Calculated properties

non-polar orthorhombic (Pbcn) HfO2 with Y on 6.25% of the cation sites and Ta on 6.25% of the cation sites, clamped to the polar phase's (001) plane at -2% biaxial strain, in its own lowest orientation, one quasi-random Hf28Y2Ta2O64 cell by r2SCAN+rVV10 -> O effective coordination number 2.8, mean bond length at O sites 2.072 Å